Task: estimate the HSE06 result for RbNaGeF6 (P312).
Answer: calculated smallest direct gap 8.54 eV and bandgap calculated with spin–orbit coupling (SOC) 8.49 eV

Task: estimate the HSE06 result for triclinic C18H15AgN4O4 (P-1, No. 2).
Answer: calculated smallest direct gap 4.33 eV and bandgap calculated with spin–orbit coupling (SOC) 4.24 eV

Q: What does HSE06 give for rhombohedral NpK3Cl6 (R-3, No. 148)?
A: The calculated smallest direct gap is 3.82 eV.

Q: What does HSE06 give for orthorhombic IrPtO4 (Cmmm, No. 65)?
A: The calculated smallest direct gap is 0.08 eV.